crystal & space group & case & functional & remark & result \\
\hline
monoclinic GeSi6C6Sn & #8 & neutral vacant Si site (Va_Si) (site 3 of 6), 42-site supercell & PBE & - & DOS near EF (about ±0.4 eV) 0.200 states/eV per atom \\
monoclinic Ti4AlSi3 & #6 & - & PBE & - & DOS near EF (about ±0.4 eV) 0.514 states/eV per atom \\
orthorhombic Hf3Co2Ge3 & #63 & - & PBEsol & - & DOS near EF (about ±0.4 eV) 0.696 states/eV per atom \\
trigonal HfZrTi2W8 & #156 & Nb substitutional on Ti (Nb_Ti) (next to 1 Hf, 3 Ti and 12 W), 25% Nb-doped & r2SCAN & - & DOS near EF (about ±0.4 eV) 0.508 states/eV per atom \\
rhombohedral SiSn & #166 & Al substitutional on Sn (Al_Sn), 12.5% Al-doped & LDA & - & DOS near EF (about ±0.4 eV) 0.214 states/eV per atom \\
breithauptite (NiSb) & P63/mmc & (11-20) surface, 7.8 Å film & LDA & - & DOS near EF (about ±0.4 eV) 0.632 states/eV per atom \\
orthorhombic ThOs2B2 & #70 & Ir substitutional on Os (Ir_Os), 12.5% Ir-doped & PBEsol & - & DOS near EF (about ±0.4 eV) 0.385 states/eV per atom \\
Au2AgSn & Fm-3m & - & r²SCAN+rVV10 & - & DOS near EF (about ±0.4 eV) 0.239 states/eV per atom \\
Cu3Al & P21/m & - & revPBE & - & DOS near EF (about ±0.4 eV) 0.273 states/eV per atom \\
vanadium dioxide(R) & - & Cr substitutional on vanadium (Cr_V), 25% Cr-doped & PBEsol & - & DOS near EF (about ±0.4 eV) 0.460 states/eV per atom; spin polarisation of the electronic states near the Fermi level 75.67 %; total spin magnetic moment of the cell 5.01 Bohr magnetons; largest local magnetic moment (spin contribution) 2.501 Bohr magnetons \\
ZrTiSe2Te2 & - & I substitutional on Se (I_Se) (next to 2 Ti and 1 Zr) in a sheet, 25% I-doped & PBEsol & - & DOS near EF (about ±0.4 eV) 0.459 states/eV per atom \\
orthorhombic LiMg14Sn & #38 & - & r²SCAN+rVV10 & - & DOS near EF (about ±0.4 eV) 0.367 states/eV per atom \\
rock-salt hafnium nitride & #225 & Zr substitutional on Hf (Zr_Hf), 6.25% Zr-doped & r2SCAN & - & DOS near EF (about ±0.4 eV) 0.288 states/eV per atom \\
WC-type NbN & P-6m2 & under -0.5% of biaxial strain in the (0001) plane & r2SCAN & - & DOS near EF (about ±0.4 eV) 0.101 states/eV per atom \\
monoclinic Ba3TaTi2O9 & #10 & Fe substitutional on Ti (Fe_Ti), 1 in every 4 substituted & PBEsol & doubtful & DOS near EF (about ±0.4 eV) 0.118 states/eV per atom; spin polarisation of the electronic states near the Fermi level -91.45 %; total spin magnetic moment of the cell 4 Bohr magnetons; largest local magnetic moment (spin contribution) 3.496 Bohr magnetons \\
cubic Laves phase CaRh2 & - & Pd substitutional on Rh (Pd_Rh), 1 in every 16 substituted & r²SCAN+rVV10 & - & DOS near EF (about ±0.4 eV) 0.840 states/eV per atom \\
rhombohedral AuAlTe2 & #160 & Pb substitutional on Al (Pb_Al), 1 in every 7 substituted & PBEsol & - & DOS near EF (about ±0.4 eV) 0.156 states/eV per atom \\
Sn2Si3CGe4 & Imm2 & Al substituting for Si (site 3 of 3), 1 in 9 & LDA & - & DOS near EF (about ±0.4 eV) 0.168 states/eV per atom \\
cubic LiPtGa2 & #225 & - & PBEsol & - & DOS near EF (about ±0.4 eV) 0.231 states/eV per atom \\
monoclinic CuAl7 & #10 & neutral Cu-on-Al antisite (Cu_Al) (site 5 of 5), 32-site supercell & LDA & - & DOS near EF (about ±0.4 eV) 0.368 states/eV per atom \\
Ru5Pt & Pmmn & Ni substituting for Ru (next to 1 Pt and 11 Ru), 10% Ni & r2SCAN & - & DOS near EF (about ±0.4 eV) 1.012 states/eV per atom \\
Li3Ag & Fm-3m & neutral Ag vacancy, 32-atom cell & vdW-DF-cx & - & DOS near EF (about ±0.4 eV) 0.371 states/eV per atom \\
platinum (Pt) & - & neutral N interstitial (N_i), 27-site supercell & PBE & - & DOS near EF (about ±0.4 eV) 1.231 states/eV per atom \\
α-gallium & - & substitutional Mg (Mg_Ga), 1 in every 32 substituted & WC & - & DOS near EF (about ±0.4 eV) 0.257 states/eV per atom \\
Chevrel-phase Mo6SnS8 & - & Br substitutional on S (Br_S) (3-fold site), 1 in every 16 substituted & r2SCAN & doubtful & DOS near EF (about ±0.4 eV) 0.392 states/eV per atom \\
orthorhombic Fe2Pt3PdNi2 & #65 & - & revPBE & - & DOS near EF (about ±0.4 eV) 0.878 states/eV per atom; spin polarisation of the electronic states near the Fermi level -52.19 %; largest local magnetic moment (spin contribution) 3.296 Bohr magnetons \\
tetragonal Hf3TaC4 & #123 & - & r2SCAN & - & DOS near EF (about ±0.4 eV) 0.185 states/eV per atom \\
In2NAs & R3m & - & PBEsol & - & DOS near EF (about ±0.4 eV) 0.189 states/eV per atom \\
orthorhombic NbW2MoSe8 & #25 & - & PBE+D3(BJ) & - & DOS near EF (about ±0.4 eV) 0.265 states/eV per atom \\
orthorhombic TiVSi4 & #22 & - & LDA & - & DOS near EF (about ±0.4 eV) 0.353 states/eV per atom \\
monoclinic In2GaAl3As6 & #12 & neutral vacant In site (Va_In), 36-site supercell & r²SCAN+rVV10 & - & DOS near EF (about ±0.4 eV) 0.343 states/eV per atom \\
tetragonal AgCuIn4 & #97 & neutral In-on-Cu antisite (In_Cu), 24-site supercell & LDA & doubtful & DOS near EF (about ±0.4 eV) 0.388 states/eV per atom \\